Calculated properties

crystal, symmetry, case, functional, remark, result
magnesium lanthanum rhodium germanide (MgLaRhGe2), I-4m2, "Sr atom occupying a La lattice site (Sr_La), site fraction 1/5", r2SCAN+SOC, -, density of states within about 0.4 eV of the Fermi level 0.509 states/eV per atom
BaSrAg6In, P3m1, -, r2SCAN+SOC, -, density of states within about 0.4 eV of the Fermi level 0.396 states/eV per atom
titanium gold zinc carbide (Ti4AuZnC2), P-6m2, "Si atom occupying a C lattice site (Si_C), site fraction 1/8", r2SCAN+SOC, -, density of states within about 0.4 eV of the Fermi level 0.653 states/eV per atom
hafnium zirconium tantalum sulfide (Hf3ZrTaS10), P3m1, "neutral S vacancy (V_S) (site 4 of 10), 45-atom simulation cell", DFT-LDA, -, density of states within about 0.4 eV of the Fermi level 0.164 states/eV per atom
scandium tin bismuth nitride (Sc4SnBiN2), P-6m2, "P atom occupying a N lattice site (P_N), site fraction 1/8", DFT-LDA, -, density of states within about 0.4 eV of the Fermi level 0.451 states/eV per atom
TaSi3C4, P3m1, "N atom occupying a C lattice site (N_C) (site 3 of 4), site fraction 1/16", TPSS, "doubtful: the average over energy may be far from the value at the Fermi level itself, and can even change the other way", density of states within about 0.4 eV of the Fermi level 0.325 states/eV per atom
Hf-Ti-Zn compound HfTiZn2, Fm-3m, "neutral Hf vacancy (V_Hf), 32-atom simulation cell", HSE06 hybrid DFT, -, density of states within about 0.4 eV of the Fermi level 0.466 states/eV per atom
La2CuZn4Ga3, C222, "In substituting for Zn (site 3 of 3), 1 in 12", r2SCAN meta-GGA, -, density of states within about 0.4 eV of the Fermi level 0.399 states/eV per atom
strontium yttrium platinum phosphide (SrYPt2P2), P-3m1, -, BEEF-vdW, -, density of states within about 0.4 eV of the Fermi level 0.327 states/eV per atom
Ru-Rh compound RuRh2, P-3m1, "neutral interstitial N (N_i), 27-atom simulation cell", r2SCAN meta-GGA, -, density of states within about 0.4 eV of the Fermi level 1.028 states/eV per atom
Hf5AlSn2, C2/c, "Sc substituting for Hf (15-fold site), 1 in 20", GGA-PBEsol, -, density of states within about 0.4 eV of the Fermi level 0.854 states/eV per atom
ZrTaNb2, P4/mmm, "neutral Zr vacancy, 32-atom cell", GGA-PBEsol, -, density of states within about 0.4 eV of the Fermi level 1.353 states/eV per atom
iron rhenium germanide (Fe9ReGe8), P-62m, well-separated dopants, HSE06 hybrid DFT, -, density of states within about 0.4 eV of the Fermi level 0.332 states/eV per atom; spin polarisation near the Fermi level -1.53 %; net spin moment of the cell 46.82 μB; largest spin moment on one atom 2.811 μB
Ti-Nb-Ru-Al compound Ti2NbRu6Al3, P-3m1, -, HSE06 hybrid DFT, -, density of states within about 0.4 eV of the Fermi level 0.546 states/eV per atom
Y8Ge3SbTe4, R-3m, "neutral Te-on-Ge antisite defect (Te_Ge), 32-atom simulation cell", r2SCAN meta-GGA, -, density of states within about 0.4 eV of the Fermi level 0.264 states/eV per atom
InCr3VTe8, R3m, "neutral Te vacancy (next to 2 Cr, 1 In and 1 V), 26-atom cell", GGA-PBEsol, -, density of states within about 0.4 eV of the Fermi level 0.401 states/eV per atom; spin polarisation near the Fermi level 69.99 %; net spin moment of the cell 19.98 μB; largest spin moment on one atom 3.100 μB